CdHg2Te3 (P3m1) was studied in PBE (remark: doubtful), where its elastic stiffness coefficient c13 equals 23.04 GPa and its elastic stiffness coefficient c33 equals 56.73 GPa.
Within rev-vdW-DF2, ZnSnS2 (No. 160) is found to have an elastic stiffness coefficient c13 of 9.60 GPa, an elastic stiffness coefficient c33 of 28.52 GPa, an elastic stiffness coefficient c44 of 7.94 GPa and a Poisson's ratio (Hill) of 0.268.
Within optB88-vdW, ZnHgS2 (P3m1) is found to have an elastic stiffness coefficient c13 of 43.61 GPa, an elastic stiffness coefficient c33 of 117.0 GPa, an elastic stiffness coefficient c44 of 17.76 GPa, a Poisson's ratio (Hill) of 0.352, a speed of sound (longitudinal, polycrystalline) of 3.900 km s⁻¹ and a polycrystalline shear wave velocity of 1.864 km s⁻¹.
Al3Co (No. 123) was studied in PBE, where its elastic stiffness coefficient c13 equals 59.65 GPa, its elastic stiffness coefficient c33 equals 156.4 GPa, its elastic stiffness coefficient c44 equals 7.45 GPa, its isotropically averaged Drude plasma energy equals 6.192 eV, its ωp (basal plane) equals 6.221 eV and its intraband plasma energy for polarisation parallel to the c axis equals 6.133 eV.
Within PBE+D3(BJ), Sr2KAsCl2 (No. 187) is found to have an elastic stiffness coefficient c13 of 12.26 GPa, an elastic stiffness coefficient c33 of 58.29 GPa, an elastic stiffness coefficient c44 of 11.78 GPa, a Poisson's ratio (Hill) of 0.289, a speed of sound (longitudinal, polycrystalline) of 3.858 km s⁻¹ and a polycrystalline shear wave velocity of 2.102 km s⁻¹.
CuAu-ordered GaInSb2 was studied in PBE+D3 (remark: doubtful), where its elastic stiffness coefficient c13 equals 33.71 GPa, its elastic stiffness coefficient c33 equals 67.31 GPa and its elastic stiffness coefficient c44 equals 30.89 GPa.
Al2SeS (No. 187) was studied in PBE+D3(BJ), where its elastic stiffness coefficient c13 equals 9.58 GPa, its elastic stiffness coefficient c33 equals 36.55 GPa and its elastic stiffness coefficient c44 equals 9.24 GPa.
LaTeCl (No. 186) was studied in PBE+D3(BJ), where its elastic stiffness coefficient c13 equals 34.63 GPa, its elastic stiffness coefficient c33 equals 65.95 GPa, its elastic stiffness coefficient c44 equals 21.24 GPa and its Poisson's ratio (Hill) equals 0.327.
WTaC (No. 156) was studied in r2SCAN, where its elastic stiffness coefficient c13 equals 194.5 GPa, its elastic stiffness coefficient c33 equals 554.0 GPa, its elastic stiffness coefficient c44 equals 161.5 GPa, its Poisson's ratio (Hill) equals 0.258, its speed of sound (longitudinal, polycrystalline) equals 5.774 km s⁻¹ and its polycrystalline shear wave velocity equals 3.297 km s⁻¹.
Within r2SCAN, NbTaC2 (No. 123) is found to have an elastic stiffness coefficient c13 of 137.6 GPa, an elastic stiffness coefficient c33 of 704.1 GPa and an elastic stiffness coefficient c44 of 185.5 GPa.
Within PBEsol, AlCoRuTa (No. 99) is found to have an elastic stiffness coefficient c13 of 149.6 GPa, an elastic stiffness coefficient c33 of 393.9 GPa, an elastic stiffness coefficient c44 of 89.23 GPa, a Poisson's ratio (Hill) of 0.314, a speed of sound (longitudinal, polycrystalline) of 5.609 km s⁻¹ and a polycrystalline shear wave velocity of 2.922 km s⁻¹.
Ga4TeSeS2 (No. 156) was studied in PBE+D3(BJ), where its elastic stiffness coefficient c13 equals 11.53 GPa, its elastic stiffness coefficient c33 equals 39.10 GPa and its elastic stiffness coefficient c44 equals 10.63 GPa.
Within r2SCAN, Cd4SeTe3 (P-4m2) is found to have an elastic stiffness coefficient c13 of 36.94 GPa, an elastic stiffness coefficient c33 of 52.52 GPa, an elastic stiffness coefficient c44 of 20.12 GPa, a Poisson's ratio (Hill) of 0.349, a speed of sound (longitudinal, polycrystalline) of 3.320 km s⁻¹ and a polycrystalline shear wave velocity of 1.598 km s⁻¹.
Within PBEsol, PtPd (No. 123) (on the lattice of NiPt) is found to have an elastic stiffness coefficient c13 of 459.4 GPa, an elastic stiffness coefficient c33 of 592.0 GPa, an elastic stiffness coefficient c44 of 216.2 GPa, a Poisson's ratio (Hill) of 0.379, a speed of sound (longitudinal, polycrystalline) of 5.850 km s⁻¹ and a polycrystalline shear wave velocity of 2.587 km s⁻¹.
Within PBEsol, B6Sb (No. 166) is found to have an elastic stiffness coefficient c13 of 52.66 GPa, an elastic stiffness coefficient c33 of 306.7 GPa, an elastic stiffness coefficient c44 of 133.0 GPa, a Poisson's ratio (Hill) of 0.178, a speed of sound (longitudinal, polycrystalline) of 8.985 km s⁻¹ and a polycrystalline shear wave velocity of 5.621 km s⁻¹.
CuTa2 (No. 123) was studied in PBEsol, where its elastic stiffness coefficient c13 equals 136.3 GPa, its elastic stiffness coefficient c33 equals 254.6 GPa, its elastic stiffness coefficient c44 equals 43.09 GPa, its Poisson's ratio (Hill) equals 0.365, its speed of sound (longitudinal, polycrystalline) equals 4.285 km s⁻¹ and its polycrystalline shear wave velocity equals 1.976 km s⁻¹.